DFT results

Formula; Symmetry; Functional; Average layer spacing d_avg [Å]
ordered GaSe0.75S0.25; C2/m; r2SCAN+D3(BJ); 8.000
S1 Se1 Zr1; P2/m; HSE06+D3; 6.184
ordered Sb2Se0.5Te2.5; P2/m; r2SCAN+D3(BJ); 10.27
Al2 Ga1 Te3; C2/m; r2SCAN+D3(BJ); 7.697